Au$_6$Ag$_5$In(001) surface (Immm), film thickness 18.2 Å | HSEsol | density of states within about 0.2 eV of the Fermi energy: 0.241 states/eV per atom
HfRh$_6$Sb (P4/mmm), Ag at the Rh position (AgRh) (site 2 of 2), 1 in every 24 substituted | GGA-PBEsol | substitution energy: 0.93 eV
NaGeP(11$\bar{2}$0) surface (P6$_3$mc), film thickness 5.4 Å | HSE | EA: 2.74 eV
Ir$_8$Rh (I4/mmm) | r²SCAN | atomic volume: 14.1 Å3/atom
Hf$_2$Ta$_4$C$_5$ (C2/m) | BEEF-vdW | density of states within about 0.4 eV of the Fermi energy: 0.324 states/eV per atom
Ir$_2$Si (Pnma), Cu at the Si position (CuSi), doped with 12.5% copper | r²SCAN | unit-cell parameter a: 5.256 Å | unit-cell parameter b: 3.998 Å | c lattice constant: 7.663 Å | average bond length at the dopant site (7 nearest neighbors): 2.537 Å | change in average atomic volume: -0.210 %
Cu$_5$Al(10$\bar{1}$0) surface (P$\bar{6}$2m), film thickness 11.5 Å | r2SCAN+D4 | surface energy per unit area: 2.14 J/m²
Sr$_2$Ag$_3$InGa$_4$ (P$\bar{4}$m2), neutral Sr-site vacancy (VSr), simulation box of 30 atoms | GGA-PBEsol | density of states within about 0.4 eV of the Fermi energy: 0.481 states/eV per atom
L12 USn$_3$(111) surface, film thickness 7.9 Å | HSE (remark: not the ground state; doubtful) | density of states within about 0.2 eV of the Fermi energy: 0.476 states/eV per atom
Ba$_2$SrS$_3$(10$\bar{1}$0) surface (P$\bar{3}$m1), film thickness 7.6 Å | PET-MAD-S 1.6 (machine-learned potential) | surface energy per unit area: 0.95 J/m²
Mg$_3$PdZn, (110) surface slab, around 9 Å in thickness, indices relative to the ordered structure's axes, outermost Mg exchanged for In | r²SCAN | density of states within about 0.2 eV of the Fermi energy: 0.346 states/eV per atom
Cr2GaSe4 (Fd-3m), neutral Ga-on-Se antisite, 28-atom cell | vdW-DF2 | density of states within about 0.4 eV of the Fermi energy: 0.433 states/eV per atom | spin polarization near the Fermi level: 12.67 % | net spin magnetisation per cell: 26.25 μ_B | highest spin moment of any atom: 3.175 μ_B
Zr$_3$O$_2$(10$\bar{1}$1) surface (R$\bar{3}$c), film thickness 9.2 Å | r²SCAN | mean nearest-neighbor separation: 2.189 Å | film thickness measured between the outermost atomic centers: 8.124 Å | shortest interatomic contact: 2.091 Å
Ca$_3$RhFeO$_6$ (R$\bar{3}$c), neutral O-site vacancy (VO), simulation box of 44 atoms | GGA-PBEsol | net spin magnetisation per cell: 20 μ_B | highest spin moment of any atom: 3.741 μ_B
K5CoSeO2 (P4/mmm), neutral selenium vacancy, supercell size: 36 atoms, reference: pure elements | vdW-DF-C09 (remark: doubtful: it includes the strain energy of another functional's geometry) | formation energy: 5.17 eV
ScIrGa(001) surface (Pnma), film thickness 15.0 Å | GGA-PBEsol | work function: 4.55 eV
CoPtSe$_4$ (P2/m), free-standing 2D crystal, 2 monolayers | HSE | work function: 5.92 eV
Tl2PdBr4 (P4/mmm), neutral Pd vacancy, 28-atom cell, from the pure elements | r²SCAN | formation energy: 2.61 eV
NaBi$_3$O$_4$Br$_2$(110) surface (Amm2), film thickness 7.8 Å | HSE | surface energy per unit area: 0.51 J/m²
RuCoNi$_2$Al$_4$ (P4/mmm), Ir at the Ru position (IrRu), 1 in every 4 substituted | GGA-PBEsol | unit-cell parameter a: 5.728 Å | c lattice constant: 2.932 Å | average bond length at the dopant site (14 nearest neighbors): 2.691 Å | change in average atomic volume: 0.144 %
Pt$_8$Au (Immm) | EAM (force field) | atomic volume: 15.3 Å3/atom
Rh$_2$PdSi$_2$ (P4/mbm), neutral Pd-site vacancy (VPd), simulation box of 30 atoms | GGA-PBEsol | average outward breathing displacement of the defect's nearest neighbours: -0.017 Å | maximum change in position of a host atom: 0.054 Å
Sn$_3$BiTe$_4$(10$\bar{1}$0) surface (R$\bar{3}$m), film thickness 5.3 Å | LDA (remark: doubtful: it includes the strain energy of another functional's geometry) | surface energy per unit area: 0.30 J/m²
NbPd, (101) surface slab, slab thickness ca. 9 Å, Miller indices {111} referred to the underlying cubic lattice | GGA-PBEsol | unit-cell parameter a: 2.779 Å | unit-cell parameter b: 4.927 Å | mean nearest-neighbor separation: 2.743 Å | vertical distance between the top and bottom atoms: 6.843 Å